DFT results

Compound  Space group  Method  Result
Ti2Pt2BeSi  P2_1/m, monoclinic  r2SCAN+rVV10  density 10.37 g/cm³; energy above competing phases 10 meV/atom; cohesive energy 6.06 eV/atom; states at Fermi level 0.54 per eV per atom
Eu5SiO4Cl6  C2/c, monoclinic  r2SCAN  density 5.27 g/cm³; energy above competing phases -8 meV/atom; cohesive energy 5.15 eV/atom